Simulation summary

We ran DFT (r2SCAN) on the Sc2Mg3Sn3(0001) surface (P63/mcm) and found that its work function is 3.32 eV.

When boron oxide (R-3c) is calculated with DFT (r2SCAN), the magnetic moment is 0.00 μB per atom.

We ran DFT (r2SCAN) on the NiCd4(110) surface (Im-3m) (remark: on (110), O next to Cd and Ni, H to Ni) and found that its energy of H2O's fragments side by side in r2SCAN is -0.47 eV.

We ran r2SCAN, against HSE06's band edges on a substitutional Cl impurity at the O site (ClO) in YAlHf2O7 (Cmcm) and found that its defect's donor level, below the conduction-band bottom is 0.71 eV and its defect's deepest level, from the nearer band edge is 0.71 eV.

When gold(I) iodide (Cmcm) is calculated with hybrid DFT (HSE06), the theoretical band gap is 1.04 eV.

When MgVO2 (P2/c) is calculated with DFT (r2SCAN), the formation energy is -2.60 eV per atom.

We ran DFT (r2SCAN) on Ag2HgGeSe2S2 (P1) and found that its density is 5.99 g/cm³, its energy above competing phases is 6 meV/atom and its cohesive energy is 2.90 eV/atom.

When arsenic pentoxide (Pnma) is calculated with DFT (r2SCAN), the formation energy is -1.15 eV per atom. In the lab, As2O5 (P212121) shows a formation enthalpy of -914.6 kJ/mol (298 K).